conversion of one adsorbed N2H4 to 2 adsorbed NH2 species on the molybdenum (110) surface precovered by CO at an areal density of 7.1 per nm², in-plane cell area 1.12 nm²; rev-vdW-DF2 (remark: not checked against measurements); reaction energy relative to isolated adsorbed species, without coadsorbate interactions: -2.07 eV
fluorinated m-HfO2(-111) with 18.3 F/nm², ligand transfer F* + CH3COOH → CH3COO* + HF, which hands CH3COO to a top Hf atom (originally bonded to 5 F and 3 O), surface area of 1.31 nm² per cell; RPBE//r2SCAN+rVV10 (remark: not checked against measurements; other bonds change too; the starting site has a lower form; the surface is metastable, as it has a lower form); energy of the adsorbed product state with respect to the separated reactants: 0.98 eV